{"formula": "trigonal In3NP2(11-20)", "sg": "P3m1", "case": "7.9 Å slab", "xc": "HSE06+D3(BJ)", "theoretical smallest valence-to-conduction band gap at the same k-point [eV]": 1.458}
{"formula": "monoclinic hafnium titanate (HfTiO4)", "sg": "C2/m", "xc": "MACE-MPA-0 (machine-learned potential)", "average volume per atom [Å3/atom]": 13.0}
{"formula": "Sr2Ca2Sb2O", "sg": "Imm2", "case": "neutral Sr-on-Ca antisite (14-fold site), 35-atom cell", "xc": "B3LYP+D4", "theoretical widest band gap in the vicinity of the Fermi level [eV]": 2.043, "theoretical gap between the highest occupied and lowest unoccupied levels [eV]": 2.043}
{"formula": "tetragonal Pb2TeS(110)", "sg": "P4/mmm", "case": "6.3 Å slab", "xc": "TPSS", "theoretical E_g [eV]": 1.03}
{"formula": "Na3LiH4", "sg": "Pm-3m", "xc": "vdW-DF-cx", "average volume per atom [Å3/atom]": 13.2}
{"formula": "rhombohedral Y2CO", "sg": "R-3m", "xc": "DFT (r2SCAN)", "average volume per atom [Å3/atom]": 15.3}
{"formula": "NaCl-type barium monoxide", "case": "lanthanum replacing barium (LaBa), 1 out of 16", "xc": "WC", "remark": "doubtful", "total magnetic moment per cell [μ_B]": 0.148, "maximum spin magnetic moment on a single atom [μ_B]": 0.003}
{"formula": "dyscrasite (Ag3Sb)", "sg": "Pmm2", "xc": "PBE+SOC", "D(E) averaged from about 0.4 eV below to about 0.4 eV above E_F [states/eV per atom]": 0.272}
{"formula": "orthorhombic PbSiGe2(100)", "sg": "Pmn21", "case": "8.4 Å slab", "xc": "DFT-LDA", "IP [eV]": 4.85}
{"formula": "monoclinic K8Ag2Au2BiSb3", "sg": "Cm", "xc": "PET-OMat-S+D3(BJ) (machine-learned potential)", "formation energy [eV per atom]": -0.41}
{"formula": "orthorhombic GeC2Si5", "sg": "Amm2", "xc": "DFT (PBEsol)", "average bond length from C to its 4 closest atoms [Å]": 1.973}
{"formula": "monoclinic Ga4AlAs5", "sg": "Cm", "xc": "HSE06@PBE", "theoretical E_g [eV]": 1.08, "experimental value": "Al0.2Ga0.8As (alloy, F-43m): band gap = 1.7 eV (film, host layers of quantum well solar cell)"}
{"formula": "NbMo", "sg": "Pm-3m", "case": "(110) surface, 11.4 Å film", "xc": "DFT (PBE)", "mean NN distance [Å]": 2.745, "film thickness t from the outermost nuclear positions [Å]": 9.005, "minimum distance between any two atoms [Å]": 2.731}
{"formula": "orthorhombic BST50 (BaSrTi2O6)", "sg": "Pmm2", "xc": "HSEsol", "theoretical widest band gap in the vicinity of the Fermi level [eV]": 3.299, "theoretical gap between the highest occupied and lowest unoccupied levels [eV]": 3.299, "experimental value": "Ba0.5Sr0.5TiO3 (alloy, Pm-3m): optical gap = 3.05 eV (film, spin-coated at 5500 rpm on Si, annealed at 850 C, Tauc plot from reflectance)"}
{"formula": "trigonal Pt3TeSe5", "sg": "P3m1", "case": "neutral vacancy on the selenium sublattice (VSe) (site 1 of 5), supercell size: 36 atoms, reference: pure elements", "xc": "PBE+D3(BJ)", "formation energy [eV]": 1.99}
{"formula": "orthorhombic MoFe2B4", "sg": "Immm", "xc": "DFT-LDA", "magnetic moment [μ_B/atom]": 0.20}
{"formula": "hexagonal lanthana", "sg": "P-3m1", "case": "neutral vacancy on the oxygen sublattice (VO) (4-fold site), 30-atom cell, La-rich growth conditions", "xc": "PET-OMat-S (machine-learned potential)", "formation energy [eV]": 0.79}
{"formula": "rhombohedral Sn2GeSi(11-20)", "sg": "R3m", "case": "hydrogen-terminated film, 4.3 Å thick", "xc": "hybrid DFT (HSE06)", "theoretical E_g [eV]": 2.42}
{"formula": "rhombohedral VFeBr6", "sg": "R3", "case": "freestanding sheet, 2 ML", "xc": "DFT-LDA", "remark": "not the ground state", "magnetic moment [μ_B/atom]": 0.75}
{"formula": "C16 Zr2Ni(101)", "sg": "I4/mcm", "case": "4.0 Å slab", "xc": "DFT (PBEsol)", "surface energy [J/m2]": 1.93}
{"formula": "AuGaO3", "sg": "Cc", "xc": "DFT (PBEsol)", "formation energy [eV per atom]": -0.88}
{"formula": "alpha-cristobalite GeO2", "sg": "P41212", "case": "(001) surface, 7.3 Å film", "xc": "MACE-MPA-0 (machine-learned potential)", "surface energy [J/m2]": 1.35}
{"formula": "tetragonal WMoO6", "sg": "P4cc", "case": "nitrogen replacing oxygen (NO) (next to 1 W), 1 out of 24", "xc": "DFT (PBE)", "remark": "doubtful: it includes the strain energy of another functional's geometry", "ΔE_sub [eV]": 4.65}
{"formula": "Pb2CGe", "sg": "P-4m2", "case": "P substituting for Ge, 25% P", "xc": "DFT (PBEsol)", "lattice parameter a [Å]": 4.054, "lattice parameter c [Å]": 5.961, "mean distance between the dopant and its 4 nearest neighbours [Å]": 2.675, "lattice volume change on a per-atom basis [%]": -0.950}